Simulation summary

1. W(NtBu)2(NMe2)2 adsorbed on amorphous SiO2 with 4.1 Si-CH3 per nm², coverage 0.34 per nm², intact: RPBE-D3//r2SCAN+rVV10 (remark: not checked against measurements; one small patch, and a learned potential made the glass) adsorption energy E_ads (negative = exothermic) -0.94 eV